Computed values

formula	case	functional	remark	result
freestanding (100)-oriented HfO2 thin film 2 cation layers thick, cut from the ferroelectric orthorhombic Pca2_1 phase	polar axis along c, 2 H2O adsorbed on each surface per 25 Å² cell	one-shot HSE06 on r2SCAN+rVV10 orbitals and geometries	not checked against measurements	energy with respect to the bulk monoclinic (P21/c) phase and isolated H2O at 0 K 91.4 meV per cation; ΔE_bulk of the parent phase relative to the m-phase (P21/c) 71.9 meV per cation
a free-standing (100) film of 6 cation layers cut from polar orthorhombic (Pca21) ZrO2	polar axis c, with 3 H2O taken up on each face per 26 Å² cell	one-shot HSE06 on r2SCAN+rVV10 orbitals and geometries	not checked against measurements	energy with respect to the bulk monoclinic (P21/c) phase and isolated H2O at 0 K -17.2 meV per cation; ΔE_bulk of the parent phase relative to the m-phase (P21/c) 62.4 meV per cation
free-standing (-111) slab of monoclinic (P21/c) Hf0.5Zr0.5O2 with 5 cation layers	Hf planes alternating with Zr planes, H2O coverage: 3 per 44 Å² cell on each face	r2SCAN on r2SCAN+rVV10 geometries	not checked against measurements	energy with respect to the bulk monoclinic (P21/c) phase and isolated H2O at 0 K -38.8 meV per cation